Calculated properties

Ni3Zn [Pm-3m] by DFT (r2SCAN) -> bulk modulus 193 GPa
rhombohedral SnBi₈Se [R3m] by r2SCAN+rVV10 -> bulk modulus 34 GPa
monoclinic Co₃Cm₅NbO₁₃ [P2₁] by r2SCAN+U -> bulk modulus 152 GPa
cubic Sr₄SiBi₄ [P-43n] by r2SCAN+rVV10 -> bulk modulus 35 GPa